Calculated properties

Calculations on the recoil ejection of O from the surface of α-cristobalite SiO2(101) with 4.9 single silanols per nm² (kick along the outward normal to the O atom, which has 2 O-Si bonds to the surface and lies 1.50 Å below the highest atom, 1.63 nm² cell at 0 K, one trajectory after a recoil of 12.07 eV) with r²SCAN molecular dynamics yield a gain in potential energy (at 74.07 fs) of 10.44 eV and a gain in potential energy (at 98.07 fs) of 9.58 eV.
Calculations on the recoil ejection of SiH from the surface of Si(111) surface with every top-layer atom capped by a single H (kick 25° from the outward normal at a random open azimuth to the group SiH as a whole, which has 3 Si-Si bonds to the surface and whose Si lies 1.50 Å below the highest atom, 1.15 nm² cell at 0 K, one trajectory after a recoil of 10.03 eV) with r²SCAN molecular dynamics yield a gain in potential energy (at 7.88 fs) of 1.33 eV, a gain in potential energy (at 15.02 fs) of 3.43 eV, a gain in potential energy (at 24.85 fs) of 5.54 eV, a gain in potential energy (at 37.5 fs) of 6.57 eV, a gain in potential energy (at 52.21 fs) of 6.72 eV and a gain in potential energy (at 71.81 fs) of 7.47 eV.